DFT results

Within r2SCAN+rVV10, RbBaAsSe4 (P21/m) is found to have a m_e* along b of 0.39 m₀, an electron effective mass at 17° from the c axis of 1.0 m₀ and an effective electron mass at 17° to the a* axis of 2.1 m₀.